Computed values

* low-density amorphous structure of InGaZnO₄ at 5.53 grams per cubic centimetre, Ga atom (bonded to 4 O; 3.66 Å from the defect) (the higher in coupling of 2 such) at an O vacancy with one H 4.3 Å away (charge +1; as H on metal; the missing O was bonded to 3 Ga and 1 Zn; the metals nearest to the vacant site are Ga at 2.1 Å, Zn at 2.2 Å, Ga at 2.4 Å, Ga at 2.5 Å and Ga at 3.1 Å): DFT (r2SCAN) (remark: such values missed their lab check; a learned potential made the glass; the structure isn't a minimum in HSE06) quadrupole coupling C_Q of ⁷¹Ga -16.8 MHz, field-gradient asymmetry η 0.65
* amorphous Ga-Zn oxide (Ga:Zn = 1:1), Ga atom (bonded to 4 O; 2.82 Å from the defect) at an O vacancy holding one H (charge +1; as H on metal; the missing O was bonded to 3 Ga; nearest metals Ga at 1.9 Å, Ga at 2.4 Å, Ga at 2.8 Å, Zn at 2.9 Å and Zn at 3.4 Å): LAK on r2SCAN geometries (remark: such values missed their lab check; a learned potential made the glass) quadrupole coupling C_Q of ⁷¹Ga -19.9 MHz